HSE06@PBE predicts that Al$_{4}$GaP$_{5}$ in Imm2, no. 44 (at 0.5 GPa) has a computed band gap of 2.3 eV.
HSE06@PBE gives orthorhombic K5RbS6 in Amm2 (-3% biaxial strain in the (100) plane) a computed band gap of 2.5 eV.
r2SCAN gives zinc thiogallate in Aem2, no. 39 a computed band gap of 2.5 eV.
HSE06@PBE gives SiGe in Pm, no. 6 (+1.6% uniaxial strain along [010]) a computed band gap of 0.7 eV. In the lab, Si0.5Ge0.5 (alloy, amorphous) shows an optical gap of 1.43 eV (film, hydrogenated a-Si,Ge:H, about 50 at.% Ge, magnetron sputtered, Tauc plot).
PBE0@PBE gives HZO in P$\bar{4}$m2, no. 115 (-0.8% biaxial strain in the (110) plane) a computed band gap of 7.0 eV.
PBE0@PBE predicts that AgRb$_{2}$PO$_{4}$ in P2$_{1}$/m, no. 11 has a computed band gap of 4.8 eV.
PBE gives Al$_{4}$NbMo in P2, no. 3 (at 10 GPa) a computed band gap of 0.0 eV.
PBEsol predicts that ScNiP in F-43m has a computed band gap of 0.6 eV.
RPBE gives GeTi3O8 in P3 a computed band gap of 3.6 eV.
HSE06 gives a sheet of ZrSSe a computed band gap of 1.2 eV.
HSE06 gives GeSi$_{7}$ in Amm2, no. 38 a computed band gap of 1.1 eV.
HSE06@PBE gives AlGa$_{2}$PAs$_{2}$ in Imm2, no. 44 a computed band gap of 1.7 eV.
LDA (VWN) predicts that SnCSi$_{6}$ in R3m, no. 160 has a computed band gap of 0.0 eV.
PBE gives GaScN$_{2}$ in R$\bar{3}$m, no. 166 a computed band gap of 1.4 eV.
PBEsol predicts that SnZrCa$_{2}$O$_{6}$ in P4/mmm, no. 123 has a computed band gap of 2.9 eV.
r²SCAN+D3(BJ) gives AlGa$_{2}$InO$_{6}$ in R3, no. 146 (+1.5% biaxial strain in the (0001) plane) a computed band gap of 2.8 eV.